DFT results

Q: What does RPBE//rev-vdW-DF2 give for SiClOCH(CH$_{2}$N(CH$_{3}$)$_{2}$)(CH$_{3}$) adsorbed on a nickel/silicon-terminated NiSi(111) slab (remark: the same calculation in rev-vdW-DF2 missed its lab check)?
A: The formation energy (against CH4(g), NH3(g), H2O(g), SiH4(g), HCl(g) and H2(g)) is 4.13 eV.

Task: estimate the optB88-vdW//rev-vdW-DF2 result for atomic Ru adsorbed on Ru(0001) precovered with 5.9 CO per nm² (1.02 nm² cell) (remark: the same calculation in rev-vdW-DF2 missed its lab check on clean surfaces).
Answer: formation energy (against Ru(s)) 1.52 eV and change in adsorption energy from the clean surface (positive if weaker) 0.26 eV

Task: estimate the rev-vdW-DF2 result for SiHOC(CH$_{3}$)(CHC(CH$_{3}$)(O))/PtSi(011) (Si-terminated, cell axes b < a < c) (remark: this method missed its lab check).
Answer: formation energy (against CH4(g), H2O(g), SiH4(g) and H2(g)) 2.46 eV

Q: What does rev-vdW-DF2 give for AlH(Me-amd) adsorbed on Al/Ir-terminated IrAl(110) (Me-amd: N,N'-dimethylacetamidinate) (remark: this method missed its lab check; a bond is so stretched that an adsorbate may be little more than its pieces)?
A: The formation energy (against Al(s), CH4(g), NH3(g) and H2(g)) is 0.67 eV.

Q: What does r2SCAN+rVV10//rev-vdW-DF2 give for Ta(CH$_{3}$)$_{3}$(ads) on nitrogen-terminated ε-TaN(10$\bar{1}$1) (remark: the same calculation in rev-vdW-DF2 missed its lab check)?
A: The formation energy (against Ta(s), CH4(g) and H2(g)) is 0.38 eV.

Q: What does r2SCAN+rVV10//rev-vdW-DF2 give for star-C4 adsorbed on Si-terminated IrSi(011) (axes b < a < c) (star-C4: three bare carbon atoms around a fourth) (remark: the same calculation in rev-vdW-DF2 missed its lab check)?
A: The formation energy (against CH4(g) and H2(g)) is 9.49 eV.

Task: estimate the RPBE//rev-vdW-DF2 result for MoO(NH)Cl* on the Mo/N-terminated β-Mo$_{2}$N(001) surface (remark: the same calculation in rev-vdW-DF2 missed its lab check).
Answer: formation energy (against Mo(s), HCl(g), NH3(g), H2O(g) and H2(g)) -1.74 eV

Q: What does optB88-vdW//rev-vdW-DF2 give for tailed-C7 adsorbed on Rh(211) (tailed-C7: a ring of six bare carbon atoms with a seventh on it) (remark: the same calculation in rev-vdW-DF2 missed its lab check)?
A: The formation energy (against CH4(g) and H2(g)) is 11.72 eV.

Task: estimate the HSE06 (relaxed in HSE06) result for Cl interstitial in low-density amorphous InGaZnO$_{4}$ (5.53 g/cm³) (at a site where it rests at charge -1 as a chloride ion, with Cl bonded to Zn at 2.24 Å, Zn at 2.36 Å, Fermi level at the conduction band minimum, against ½Cl2) (remark: a learned potential made the glass; not checked against measurements; one site in one model).
Answer: formation energy (charge -1) -1.31 eV

Task: estimate the DD-PBE0 result for O at an interstitial site in amorphous In-Ga-Zn oxide (In:Ga:Zn = 4:1:1 at. ratio) (at a site where it rests at charge 0 as a peroxide ion, with O bonded to In at 2.16 Å, In at 2.18 Å, and O bonded to Zn at 2.07 Å, In at 2.32 Å, In at 2.40 Å, Fermi level at the conduction band minimum, against ½O2) (remark: a learned potential made the glass; not checked against measurements, and a related check on crystals missed; one site in one model).
Answer: formation energy (charge 0) 0.71 eV and formation energy (charge -2) -1.78 eV

Task: estimate the HISS result for an O vacancy near the interface of Al2O3 on Si(001) (4.3 Å into the amorphous Al2O3 from interface 1, the upper (001) face of Si against Al2O3, at a site bonded to 3 Al, Fermi level at the VBM of Si, against O2 molecules) (remark: one site in one model; not checked against measurements).
Answer: formation energy (charge 0) 6.95 eV

Task: estimate the r2SCAN+rVV10//rev-vdW-DF2 result for CH$_{3}$N(CH$_{3}$)CH$_{2}$CHN(CH$_{3}$)CH$_{3}$ adspecies on the Si termination of CoSi$_{2}$(111) (remark: the same calculation in rev-vdW-DF2 missed its lab check).
Answer: formation energy (against CH4(g), NH3(g) and H2(g)) 4.88 eV

Q: What does DFT-HSE06 give for nitrogen vacancy near the interface of silicon (111) with Si$_{3}$N$_{4}$ (3.6 Å into the amorphous Si3N4 from interface 2, at a site bonded to 3 Si, Fermi level at the VBM of Si, against N2 molecules) (remark: one site in one model; the carrier is trapped on other atoms nearby; not converged with the cell's size; not checked against measurements)?
A: The formation energy (charge +2) is 1.63 eV and the formation energy (charge 0) is 2.72 eV.

Q: What does DFT-HSE06 give for H at an interstitial site in amorphous In-Ga-Zn oxide (In:Ga:Zn = 1:2:1 at. ratio) (mean over 3 sites with 1 In + 1 Ga around the site, Fermi level at the conduction band minimum, against ½H2) (remark: a learned potential made the glass; not checked against measurements)?
A: The formation energy (charge -1, counting only the hydride at -1) is 0.70 eV.

Q: What does r2SCAN+rVV10//rev-vdW-DF2 give for cyclo[C(CH$_{2}$CH$_{3}$)(SiCl$_{2}$)CHCHCHCH] on Ru/Si-terminated CsCl-type RuSi(110) (remark: the same calculation in rev-vdW-DF2 missed its lab check)?
A: The formation energy (against CH4(g), SiH4(g), HCl(g) and H2(g)) is 4.06 eV.

Q: What does RPBE//rev-vdW-DF2 give for Al(CH3CH(CH2)CH3)(N(CH3)2) adsorbed on Al-terminated Al3Ti(110) (remark: the same calculation in rev-vdW-DF2 missed its lab check)?
A: The formation energy (against Al(s), CH4(g), NH3(g) and H2(g)) is 4.44 eV.